formula & symmetry & case & method & result \\
\hline
half-Heusler RuTaSb & - & - & GW (G0W0 from r2SCAN) & computed electronic band gap 0.95 eV \\
Ag$_{8}$TeCl$_{6}$ & R-3, rhombohedral & - & r2SCAN meta-GGA & EFG V$_{zz}$ (Te) 20.8 ×10²¹ V/m²; electric field gradient asymmetry η at the tellurium nucleus 0.00; EFG V$_{zz}$ (Cl) 6.04 ×10²¹ V/m²; electric field gradient asymmetry η at the chlorine nucleus 0.45; Cl quadrupolar coupling constant C$_{Q}$ (absolute value) 11.9 MHz; highest zero-field quadrupole resonance frequency of the Cl nuclei 6.16 MHz \\
Rh$_{9}$FeNb$_{2}$ & P4/mmm, tetragonal & - & r2SCAN meta-GGA & nearest-neighbour bond length d(Fe–Rh) 2.69 Å; d$_{NN}$(Rh–Rh) 2.69 Å; nearest-neighbour bond length d(Nb–Rh) 2.70 Å \\
IrNiZr & P6$_{3}$/mmc, hexagonal & 193Ir Mössbauer parameters & r2SCAN meta-GGA & iridium isomer shift referenced to metallic iridium 1.10 mm/s \\